DFT results

crystal  symmetry  system  method  remark  result  measured
Mg6InGa5  C2/m  (010) facet, 19.3 Å thick  r²SCAN+D3(BJ)  doubtful: it includes the strain energy of another functional's geometry  surface energy 0.96 J m-2  -
VOF  P41212  (001) facet, 4.6 Å thick  r²SCAN+D3(BJ)-ATM  -  surface energy 1.82 J m-2  -
HfCoSi  P4/nmm  -  DFT (PBEsol)  -  calculated electronic band gap 0.00 eV  -
B2 CoAl  Pm-3m  -  r²SCAN+rVV10  -  average DOS within approximately ±0.4 eV of the Fermi level 0.454 states/eV per atom  -
Rb2OsF2Br4  C2/m  substitutional Ga impurity at the Os site (Ga_{Os}), 1/4 substitution  DFT (r2SCAN)  -  total magnetic moment per cell 7 μB; maximum local spin moment 1.320 μB  -
Hf5Ru6Sn  Immm  neutral B interstitial, 24-atom cell  DFT (r2SCAN)  -  average DOS within approximately ±0.4 eV of the Fermi level 0.295 states/eV per atom  -
Rh2CoAl  P3m1  (11-20) facet, 6.7 Å thick  MACE-MPA-0 (machine-learned potential)  -  surface energy 1.83 J m-2  -
IrNi5  Cm  (010) surface, 7.6 Å film  DFT (r2SCAN)  -  magnetization M 0.81 Bohr magnetons per atom  -
HfZrSi4  P-1  -  DFT (PBEsol)  -  bulk modulus K 137 GPa  -
Cd3SnS4  P4/mmm  -  hybrid DFT (HSE06)  -  average DOS within approximately ±0.4 eV of the Fermi level 0.059 states/eV per atom  -
BaO  P63/mmc  (10-10) facet, 7.8 Å thick  HSEsol  -  electron affinity 0.90 eV  BaO (Fm-3m): electron affinity = 1.3 eV
RuRhPt2Al4  P4mm  (110) facet, 10.9 Å thick  AM05  -  calculated electronic band gap 0.00 eV  -